{"formula": "the aqueous cleavage of the W-O bond of WO2(OH)-OWO2OH (a cluster model of WO3) by HF", "case": "no further explicit waters, etchant at 1 mol/L, a path on which the metal first binds the new group", "xc": "B3LYP-D4/C-PCM", "remark": "this method missed its lab check; the metal has fewer neighbors than in many solids, so may react far more easily than its film; the metal may hold too few waters; ωB97M-V's barriers on metals are below measured ones; forms with a further bridge, which can be much lower, were left out", "Gibbs energy change at 25 °C on going from the structure at the foot of the ωB97M-V barrier to the one at its top [kJ mol⁻¹]": 44.8}
{"formula": "oxidation of the Ge–Si bond in the SiGe cluster model Ge(SiH₃)₃-SiH₃ by ClO⁻ in water", "case": "3 further explicit waters, etchant at 1 mol/L, multistep oxidation", "xc": "B3LYP-D4/C-PCM", "remark": "this method missed its lab check; only the oxidant's O transfer was searched, and its Cl transfer may be much faster; ωB97M-V's barriers for Ge and SiGe are far above those from measured etch rates", "Gibbs energy change at 25 °C on going from the structure at the foot of the ωB97M-V barrier to the one at its top [kJ mol⁻¹]": 59.4}
{"formula": "the aqueous cleavage of the Si-O bond of SiF3-OH by water (helped by H3PO4)", "case": "3 further explicit waters, etchant at 1 mol/L, associative path", "xc": "B3LYP-D4/C-PCM", "remark": "this method missed its lab check", "Gibbs energy change at 25 °C on going from the structure at the foot of the ωB97M-V barrier to the one at its top [kJ mol⁻¹]": 29.3}
{"formula": "HF-mediated hydrolysis of the Si–Br bond on halogen-etched silicon in aqueous media (cluster model: Si(SiH₃)₃–Br)", "case": "3 further explicit waters, etchant at 1 mol/L, associative path", "xc": "B3LYP-D4/C-PCM", "remark": "this method missed its lab check; another of the molecules may react from a side branch more easily; rough, as its top isn't a saddle", "Gibbs energy change at 25 °C on going from the structure at the foot of the ωB97M-V barrier to the one at its top [kJ mol⁻¹]": 43.4}